DFT results

gas-phase addition of SiH₄ to MoOF₄ to form Mo(SiH₃)(OH)F₄
functional: transition-state theory with Eckart tunneling on ωB97M-V//ωB97X-D3(BJ)
remark: not checked against measurements; may be far slower at low pressure
common logarithm of the high-pressure limiting rate coefficient in cm³ molecule⁻¹ s⁻¹ at 100 °C: -44.5
common logarithm of the high-pressure limiting rate coefficient in cm³ molecule⁻¹ s⁻¹ at 200 °C: -37.9
common logarithm of the high-pressure limiting rate coefficient in cm³ molecule⁻¹ s⁻¹ at 300 °C: -33.5
common logarithm of the high-pressure limiting rate coefficient in cm³ molecule⁻¹ s⁻¹ at 400 °C: -30.4

bare (0001)-oriented cobalt surface, surface Co atom (bonded to 9 Co, and to Mo of the adsorbate; 0.2 Å below the adsorbate-free surface's top heavy atom) beside the adsorbed product of the step MoOCl4 → MoOCl3* + Cl*, areal coverage of 1.19 per square nanometer
functional: r2SCAN+rVV10
remark: the product may have lower forms
smallest bonded Co–Co distance: 2.28 Å
upper end of the Co–Co bond-length range: 2.57 Å
substrate–adsorbate bond distance d(Co–Mo): 2.23 Å

HfO₂(1̄11) (monoclinic, fluorinated, 18.3 F/nm²), one impact of a neutral 25 eV H atom, incident along the normal, on a line that passes 1.14 Å from F 1.0 Å above the top and 1.30 Å from Hf 0.5 Å below the top, slab at 0 K
functional: r2SCAN molecular dynamics
remark: one trajectory, not a mean
minimum over time of the distance from the projectile to the nearest F atom: 1.03 Å
minimum over time of the distance from the projectile to the nearest Hf atom: 0.88 Å
minimum over time of the distance from the projectile to the nearest O atom: 0.58 Å
maximum recoil energy Er,max of O slab atoms: 1.96 eV
maximum recoil energy Er,max of Hf slab atoms: 0.45 eV
maximum recoil energy Er,max of F slab atoms: 0.08 eV

neutral Ta atom interacting with a neutral Bi atom in vacuum, lowest-energy state found, separate α and β spatial orbitals
functional: scalar-relativistic MP2
remark: unlike r2SCAN's
number of spin-up minus spin-down electrons with the atoms 1.2 Å apart: 0.00
number of spin-up minus spin-down electrons with the atoms 2 Å apart: 0.00
number of spin-up minus spin-down electrons with the atoms 2.2 Å apart: 0.00
number of spin-up minus spin-down electrons with the atoms 2.4 Å apart: 0.00

gas-phase reaction Sr(NEtMe)2 → SrH(NEtMe) + MeN=CHMe
functional: transition-state theory on CCSD(T)//PBE0-D3(BJ)
remark: not checked against measurements; the saddle lies below the separated products
base-10 logarithm of the high-pressure limiting rate constant (in s⁻¹) at 200 °C: 2.5
base-10 logarithm of the high-pressure limiting rate constant (in s⁻¹) at 300 °C: 5.6
base-10 logarithm of the high-pressure limiting rate constant (in s⁻¹) at 400 °C: 7.1

neutral Al atom interacting with a neutral Ru atom in vacuum, lowest state found, referenced to the free atoms
functional: scalar-relativistic PBE0
remark: not checked against measurements
pair interaction energy at an interatomic distance of 1.8 Å: -0.280 eV
pair interaction energy at an interatomic distance of 2 Å: -1.845 eV

amorphous Al₂O₃ surface with an OH density of 7.2 nm⁻², reaction O-H* + Mo(NtBu)2(NMe2)2 → O-Mo(NtBu)2(NMe2)* + HNMe2 (Mo(NtBu)2(NMe2)2 = bis(tert-butylimido)bis(dimethylamido)molybdenum) at a full inhibitor layer of aniline (bound by aniline + OH* → C6H6N* + H2O; 4.5 per nm²), slab cell with a surface area of 1.11 nm²
functional: r2SCAN+rVV10
remark: not checked against measurements; a surface atom is drawn up, over an unknown barrier; from a constrained structure, not a true saddle; one patch of a glass that a learned potential made; the slab has a lower form
saddle-point energy relative to the isolated reactants: 9.59 eV
transition-state destabilization by the inhibitor (positive if raised), inhibited minus uninhibited surface at their respective best sites: 10.77 eV

Si(100)-(2×1), with one H on each dimer atom, C atom (in CH3; bonded to 3 H, and to Si of the surface) of reacted GaMe3 (split into C2H6Ga (on Si) and CH3 (on Si)), coverage 0.85 per nm²
functional: r2SCAN on r2SCAN+rVV10 geometries
remark: other products may be lower
ground-state Bader charge of C: -0.73 e
final-state Bader charge of C, including the core-hole charge: -1.41 e
core-hole-induced increase in the adsorbate's Bader electron count (overestimates CT): 0.30

AlN (P6₃mc, #186), ordered alloy with Sb on 1 of 8 N sites, wurtzite, charge-neutral Al₈N₇Sb supercell, space group P3m1, uniaxial tension along [0001], other stress components relaxed
functional: PBEsol
true stress in tension at 10.3% strain: 21.7 GPa

zinc blende GaAs (F4̄3m, #216), Cu in an interstitial position, charge +1, atom: Cu with 4 As at 2.50 to 2.51 Å and 6 Ga at 2.87 to 2.89 Å, part of the defect
functional: r²SCAN
ground-state Bader charge of Cu: 0.29 e

native copper oxide modeled as Cu₂O(100) with 5.6 bridging OH nm⁻², reaction Ru(acac)2(CO)2 → Ru(acac)(CO)2* + acac* (Ru(acac)2(CO)2 = bis(acetylacetonato)dicarbonylruthenium), slab cell with a surface area of 1.43 nm²
functional: r2SCAN+rVV10
remark: this method missed its lab check on barriers; a lower path may exist
barrier height measured from the adsorbed state: 1.20 eV
saddle-point energy relative to the isolated reactants: 0.07 eV

gas-phase dissociative electron attachment e⁻ + PH2(tBu) → PH(tBu) + H⁻
functional: ωB97M-V//ωB97X-D3(BJ)
remark: not checked against measurements
thermodynamic threshold energy at 0 K: 2.72 eV

indium zinc oxide (amorphous, 5 In per 1 Zn), In atom (bonded to 5 O; 3.66 Å from the defect) at an O vacancy (charge 0; the missing O was bonded to 4 In; nearest metals In at 1.8 Å, In at 2.0 Å, In at 2.8 Å, In at 2.8 Å and In at 3.7 Å)
functional: r²SCAN
remark: such values missed their lab check, which had only other elements; a learned potential made the glass; the structure isn't a minimum in HSE06; it may ionize in a larger cell; includes a lasting rearrangement of the glass
¹¹⁵In quadrupole coupling C_Q (eQV_zz/h): -150 MHz
electric-field-gradient (EFG) asymmetry η: 0.86

amorphous SiO2 with 4.1 OH per nm², reaction C4H11O3Si* + H* → Si(nBu)(OH)3 at a full inhibitor layer of butyltrihydroxysilane (bound by Si(nBu)(OH)3 + H* → SiC4H11O2* + H2O; 2.8 per nm²), 1.45 nm² cell
functional: r2SCAN+rVV10
remark: this method missed its lab check on layers' densities and losses; one patch of a glass that a learned potential made; the slab has a lower form
reaction energy to the adsorbed products: 1.65 eV
reaction energy including product desorption: 3.05 eV
by-product desorption energy: 1.40 eV

Zn substituting for Al at the Σ5 (310)[001] symmetric tilt grain boundary in NiAl with the CsCl structure, solute swapped for an Al atom 1.3 Å from the plane of the boundary, one per 0.78 nm² of boundary area
functional: r²SCAN
remark: not checked against measurements
impurity segregation energy with respect to a substitutional lattice site in bulk NiAl (negative if bound): -0.33 eV

reaction Ir(C2H4)(Cp)* → Ir(Cp)* + C2H4* on Ir(211)
functional: RPBE//rev-vdW-DF2
remark: this method puts whole depositions too far uphill
reaction energy with each species adsorbed separately: -1.14 eV

neutral Cu atom interacting with a neutral Pb atom in vacuum, lowest state found, φ defined by V(r) = (Z_1Z_2e²/4πε_0r)φ(r)
functional: scalar-relativistic r2SCAN
remark: not checked against measurements
screening function of the repulsive pair potential at 0.35 Å: 0.0851
screening function of the repulsive pair potential at 0.4 Å: 0.0667
screening function of the repulsive pair potential at 0.45 Å: 0.0531
screening function of the repulsive pair potential at 0.5 Å: 0.0424
screening function of the repulsive pair potential at 0.6 Å: 0.0269
screening function of the repulsive pair potential at 0.7 Å: 0.0175

monoclinic InGaZnO₄ (P2/m, #10), Mg-vacancy pair (Mg_Zn–V_Zn), Ga and Zn ordered in rows, charge -2, atom: Mg with 5 O at 1.96 to 2.08 Å, part of the defect
functional: r²SCAN
ground-state Bader charge of Mg: 1.68 e

transition state in the aqueous cleavage of the Y-O bond of Y(OH)2(H2O)-OY(OH)2(H2O) (a cluster model of Y2O3) by acid hydrolysis with H3O⁺, 3 further explicit waters, etchant at 1 mol/L, hydrolysis; at this point: Y-O breaks
functional: ωB97M-V/SMD//B3LYP-D4
Y–O(leaving group) Wiberg bond index: 0.08
intrinsic atomic orbital (IAO) charge on the Y center: 1.54 e
IAO charge on the leaving O: -0.88 e

the reaction SiH2SiH2* → 2 SiH2* on Ni/Si-terminated NiSi(111)
functional: optB88-vdW//rev-vdW-DF2
remark: the same calculation in rev-vdW-DF2 missed its lab check
Ea from the adsorbed reactant: 0.23 eV

gas-phase reaction HN(CH3)2 → CH3NHCH2 + H
functional: CCSD(T)//PBE0-D3(BJ)
remark: not checked against measurements
reaction enthalpy ΔrH at T = 298 K: 386.3 kJ mol⁻¹

aqueous [Ni(C3H10N2)(H2O)4]²⁺, octahedral, triplet, ligand bound by 2 amine N; ligand, in any protonation state: 1,3-diaminopropane
functional: ωB97M-V/SMD//B3LYP-D4 with no outer waters
Wiberg index of the nickel–amine nitrogen bond: 0.25
WBI_min(Ni–OH2): 0.14
WBI_max(Ni–OH₂): 0.15

amorphous ternary In-Hf-O oxide, In:Hf = 5:1 by atom count
functional: DD-PBE0
remark: a learned potential made the glass; not checked against measurements; larger cells give narrower gaps
calculated gap with band-tail states included: 3.16 eV

AlMe2Cl adsorbed on bare monoclinic ZrO2(001), coverage 0.93 per nm², reacted: split into AlC2H6 (on O) and Cl (on Zr), 1 Al-Cl bond opened
functional: RPBE-D3//r2SCAN+rVV10
remark: not checked against measurements; counts from the monomer, though the vapour can be largely dimers; the surface is metastable, as it has a lower form; other products may be lower
reactive chemisorption energy, gas-phase reference (negative = exothermic): -3.04 eV

ZrCl₄ on the 2×1 reconstructed Ge(100) surface terminated by one Cl per dimer atom, molecular adsorbate, areal density 0.78 nm⁻²
functional: HSE06-D3//r2SCAN+rVV10
remark: not checked against measurements
adsorption energy E_ads (negative = exothermic): -0.58 eV

gas-phase dissociative ionization e⁻ + GeH(OMe)2 → Ge(OMe)2⁺ (rearranged) + H + 2 e⁻
functional: B2GP-PLYP-D3(BJ)//ωB97X-D3(BJ)
remark: not checked against measurements
thermodynamic threshold energy at 0 K: 9.92 eV

the gas-phase dissociative electron attachment e⁻ + HfCl3(OAc) → HfCl3 + OAc⁻
functional: PBE0-D3(BJ)//ωB97X-D3(BJ)
remark: not checked against measurements
thermodynamic threshold energy at 0 K: 2.44 eV

vacant O site near the interface of SiO₂ on Si₃N₄, 5.1 Å from interface 1 in a-SiO₂, coordinated by 2 Si
functional: TASK
remark: one site in one model; a metastable level in HSE06; includes a wider rearrangement of the stack; not converged with the cell's size; the same calculation in HSE06 missed its lab check
thermodynamic charge-state transition energy (+2/+1) measured from the valence band top of amorphous Si₃N₄: 0.62 eV

clean (100) surface of TiN, reaction [C2H3O2]* + TiCl4 → Cl* + [C2H3O2]TiCl3* at a full inhibitor layer of acetic acid (bound by AcOH → C2H3O2* + ½ H2; 5.6 per nm²), slab cell with a surface area of 1.78 nm²
functional: r2SCAN+rVV10
remark: not checked against measurements
adsorbed-product state energy with respect to the isolated reactants: -0.40 eV

gaseous PCl4, name: phosphorus tetrachloride
functional: ωB97X-D3(BJ)
shortest center-to-ligand P-Cl distance: 2.005 Å
largest P–Cl separation between centre and ligand: 2.135 Å
smallest Cl–P–Cl bond angle: 99 deg
widest Cl–P–Cl angle: 151 deg

a-InGaZnO (In:Ga:Zn = 1:3:2), Ga atom (bonded to 4 O; 4.00 Å from the defect) at an O vacancy holding two H (charge 0; as two H on metals; the missing O was bonded to 2 Ga and 1 Zn; nearest metals Ga at 1.9 Å, Ga at 2.0 Å, Zn at 2.2 Å, Ga at 3.1 Å and Ga at 3.2 Å)
functional: LAK on r2SCAN geometries
remark: such values missed their lab check; a learned potential made the glass
⁷¹Ga C_Q: -13.3 MHz

gas-phase dissociative electron attachment e⁻ + InH(NEt2) → In(NEt2)⁻ + H
functional: B2GP-PLYP-D3(BJ)//ωB97X-D3(BJ)
remark: not checked against measurements
thermodynamic threshold energy at 0 K: 0.84 eV